{"formula": "cubic rubidium zinc chloride (Rb3ZnCl5)", "sg": "No. 225", "xc": "r2SCAN+rVV10", "bulk modulus [GPa]": 13}
{"formula": "NaC6", "sg": "P63/mmc", "case": "compare: mixture", "xc": "PBE", "volume in PBE [Å³ per atom]": 10.90, "formation energy in PBE [eV per atom]": 0.037}
{"formula": "rhombohedral sodium iron oxide (NaFe5O8)", "sg": "No. 166", "xc": "r2SCAN+U", "volume [Å³ per atom]": 10.8}
{"formula": "monoclinic CdS2O7 (cadmium disulfate)", "sg": "No. 4", "xc": "an optimally tuned hybrid (PBE-based, with a spin-orbit correction)", "calculated excess of the least direct gap over the band gap, by the optimally tuned hybrid [eV]": 0.05}
{"formula": "CsH4F5", "sg": "Fdd2", "xc": "r2SCAN", "energy above competing phases [meV/atom]": 0}
{"formula": "cubic Be3SiB2", "sg": "No. 224", "case": "ISPIN = 1", "xc": "r2SCAN", "density [g/cm³]": 2.49, "cohesive energy [eV/atom]": 4.76, "states at Fermi level [per eV per atom]": 0.055}
{"formula": "CsFe2P2", "sg": "I4/mmm", "xc": "r2SCAN+rVV10", "formation energy [eV per atom]": -0.49}
{"formula": "tetragonal Np-Ga compound NpGa6", "sg": "No. 125", "xc": "PBEsol with Hubbard-I f levels", "calculated gap in the Hubbard-I limit, where it is zero or a 4f level sets it [eV]": 0.0}
{"formula": "tetragonal LuOF (lutetium oxyfluoride)", "sg": "No. 129", "xc": "r2SCAN", "volume [Å³ per atom]": 11.0}
{"formula": "orthorhombic zirconium cobalt copper boride (ZrCo2CuB2)", "sg": "No. 65", "xc": "r2SCAN", "volume [Å³ per atom]": 10.5}
{"formula": "hexagonal scandium platinum germanide (Sc2Pt3Ge)", "sg": "No. 194", "xc": "r2SCAN", "density [g/cm³]": 12.23, "energy above competing phases [meV/atom]": 102, "cohesive energy [eV/atom]": 5.91, "states at Fermi level [per eV per atom]": 0.37}
{"formula": "tetragonal Hf-Mn-Rh compound HfMnRh2", "sg": "No. 123", "xc": "r2SCAN", "formation energy [eV per atom]": -0.83}
{"formula": "LaTeCl", "sg": "P4/nmm", "xc": "r2SCAN+rVV10", "formation energy [eV per atom]": -2.36}
{"formula": "La2MgTiO6", "sg": "P21/c", "xc": "HSE06", "calculated band gap [eV]": 4.94}
{"formula": "V4Al", "sg": "I4/mmm", "xc": "r2SCAN", "formation energy [eV per atom]": -0.16}
{"formula": "cubic cesium palladium fluoride (Cs2PdF6)", "sg": "No. 225", "xc": "r2SCAN+rVV10", "shear modulus [GPa]": 8, "Young's modulus [GPa]": 22}
{"formula": "UVF6", "sg": "Fm-3m", "xc": "r2SCAN+U", "volume [Å³ per atom]": 19.2}
{"formula": "hexagonal WB5 (tungsten pentaboride)", "sg": "No. 187", "xc": "r2SCAN", "formation energy [eV per atom]": -0.18}
{"formula": "orthorhombic Sc-Pt compound ScPt", "sg": "No. 62", "xc": "r2SCAN", "bulk modulus [GPa]": 130}
{"formula": "TaReSi", "sg": "Ima2", "xc": "PBE", "density [g/cm³]": 14.47, "energy above competing phases [meV/atom]": -33, "cohesive energy [eV/atom]": 7.34, "states at Fermi level [per eV per atom]": 0.34}
{"formula": "monoclinic Ir3Se5Br", "sg": "No. 8", "xc": "HSE06", "calculated least direct gap [eV]": 1.34}
{"formula": "hexagonal Gd-Pd-Pb compound GdPdPb", "sg": "No. 189", "xc": "r2SCAN", "net magnetic moment [μB per atom]": 0.00}
{"formula": "rhombohedral magnesium nickel manganese oxide (MgNiMn2O6)", "sg": "No. 146", "xc": "PBE", "formation energy [eV per atom]": -1.74}
{"formula": "RbNb2MoRe3Te6", "sg": "Pm", "xc": "r2SCAN", "shear modulus [GPa]": 13, "Young's modulus [GPa]": 32}